DFT results

* BaO8Ru2 (P-1, #2): PBEsol (remark: doubtful: it relaxed to a cell whose proportions differ from the given one's by over 8%) density of states within about 0.4 eV of the Fermi energy 0.623 states/eV per atom, spin polarisation in the vicinity of the Fermi level 39.87 %, maximum local spin moment 0.409 μB
* CoNbRu, (11-20) surface slab, about 8 Å thick: r2SCAN density of states within about 0.2 eV of the Fermi energy 0.744 states/eV per atom